Crystal & Case & Method & Remark & Result \\
\hline
a free-standing (011) film of 8 cation layers cut from polar orthorhombic (Pca21) ZrO2 & polar axis c, with 1 NH3 taken up on each face per 38 Å² cell & r2SCAN on r2SCAN+rVV10 geometries & not checked against measurements; includes the effect of the field from its faces' net charge; it may have no barrier to the lower form; rough, as the bare film leaves this phase; only metastable & adsorption energy per NH$_3$ relative to the bare film (negative if favorable) -0.230 eV \\
substrate-free Hf$_{0.5}$Zr$_{0.5}$O$_2$ film with a thickness of 8 cation layers, cut parallel to the (011) plane of the polar Pca21 crystal & polar axis c, Hf and Zr in alternate planes, with 1 × (O²⁻ added on the positive face and O²⁻ taken off on the negative face) per 37 Å² cell & r2SCAN+rVV10 & not checked against measurements; includes the effect of the field from its faces' net charge; it may have no barrier to the lower form; rough, as the bare film leaves this phase; only metastable & per-pair energy of adding charges to the surfaces of the bare film (negative means energetically favourable) 1.628 eV \\
a free-standing (110) film of 6 cation layers cut from tetragonal (P42/nmc) HfO2 & indexed on a 3.6 × 3.6 × 5.2 Å cell, with 2 × (O added as a peroxide) on each face per 26 Å² cell & r2SCAN on r2SCAN+rVV10 geometries & not checked against measurements; the bare film was held to its symmetry & ΔE per O added as peroxide (from bare film + O$_2$, ΔE < 0 favourable) -0.067 eV \\